First-principles data

## clean Cu(111) surface after addition of 9.1 F/nm², recoil ejection of Cu from the surface, kick along the outward normal to Cu, 9 Cu-Cu and 2 Cu-F bonds to the surface, 1.33 Å below the highest atom, 0.66 nm² cell at 0 K, one trajectory at 5.908 eV recoil
r2SCAN molecular dynamics results
remark: may be off, as the trajectory didn't conserve energy well
kinetic energy of the Cu along the normal (at 13.79 fs): 5.37 eV
kinetic energy of the Cu along the normal (at 25.24 fs): 4.56 eV
kinetic energy of the Cu along the normal (at 39.91 fs): 3.98 eV
kinetic energy of the Cu along the normal (at 55.65 fs): 3.36 eV
kinetic energy of the Cu along the normal (at 70.11 fs): 2.78 eV
kinetic energy of the Cu along the normal (at 89.39 fs): 2.08 eV